DFT results

We ran HSE06 on r2SCAN geometries on an O atom (neighbours Zn at 1.90 Å (which has 5 O), Zn at 2.00 Å (4 O), In at 2.13 Å (5 O); 2.42 Å from the defect) at an O vacancy holding one H (charge -1; as H on metal; the missing O was bonded to 2 Ga and 1 Zn; nearest metals Zn at 1.4 Å, Ga at 1.4 Å, Ga at 2.0 Å, Zn at 3.4 Å and Zn at 3.7 Å) in a-InGaZnO₄ obtained at a quenching rate of 3 K ps⁻¹ (remark: such values missed their lab check; a learned potential made the glass; it may ionize in a larger cell; metals trap two of the electrons, and in HSE06 such forms are almost never as stable as charge +1) and found that its nuclear quadrupole coupling constant C_Q of ¹⁷O is -2.55 MHz and its asymmetry η_Q of the quadrupole coupling tensor is 0.24.